{"formula": "tetragonal Ta₅Si₃(110)/cubic ZnTe(110)", "xc": "r2SCAN+rVV10", "remark": "this method failed a lab check: work of separation", "W_sep [J/m^2]": 1.99}
{"formula": "wurtz-stannite Cu₂MgSiSe₄(010)/tetragonal CuGaSe₂(101) heterojunction", "xc": "r2SCAN+rVV10 with HSE06 band edges", "valence-band edge of Cu₂MgSiSe₄ above that of CuGaSe₂ [eV]": -0.31, "conduction-band edge of Cu₂MgSiSe₄ above that of CuGaSe₂ [eV]": 0.44}